| Formula | Symmetry | Theory | Degree of spin polarization of the current [%] | Minimum plasma frequency over all directions [eV] | Maximum plasma frequency over all directions [eV] | Bulk resistivity times mean free path, ρ0λ [10⁻¹⁶ Ω m²] | ρλ along the best axis [10⁻¹⁶ Ω m²] | Worst-axis ρλ product [10⁻¹⁶ Ω m²] |
|---|---|---|---|---|---|---|---|---|
| AsMnZr | P-62m, no. 189 | r2SCAN | 0.0 | 2.10 | 2.22 | 27.9 | 27.5 | 28.2 |